First-principles data

compound; space group; case; method; remark; computed lowest direct bandgap [eV]; experimental value
ordered Sn0.2Ge0.1Si0.7; Imm2; -; HISS; -; 0.861; -
Rb1 S1 Tl1; R3m; -; r2SCAN+D3(BJ)-ATM; -; 1.956; -
SnSe2; P21; -; N12; -; 1.077; SnSe2 (phase not stated): smallest direct gap = 1.97 eV (single crystal, 77 K, allowed direct transitions, n-type, optical absorption)
Ga5 In1 N6; P3m1; -; LDA; -; 0.829; -
Pt3 S3 Se5 Ti1; Pm; -; r2SCAN+D3(BJ); -; 0.434; -
Br6 Pd1 Se2; P-1; under 4 GPa; DD-r2SCANH; -; 1.954; -
CaBi2ZrO6; R3; at 3 GPa; LDA; -; 3.220; -
ordered Pb2CdSe1.5Te1.5; Cm; -; r2SCAN; -; 1.075; -
pyrochlore Lu2Ti2O7; -; uniaxial strain ∥ [001]: +1%; HSE06; -; 4.313; -
Al1 B1 N2; R3m; -; LAK; -; 5.097; -
O8 Zn6 Zr1; Fm-3m; -; PBEsol+U; -; 1.510; -
GeTiO4; Cc; -2% biaxial strain in the (100) plane; evGW0@PBEsol; doubtful: the step to a band edge, which was taken from another method's bands, may not hold here; 7.284; -